Calculations on InNiCoHf(110) in F-43m (8.7 Å film) with HSEsol yield a theoretical E_gap of 0.00 eV.